Simulation summary

1. KZnHF₂ (P4/mmm): HSE06 theoretical direct gap Eg^dir 5.12 eV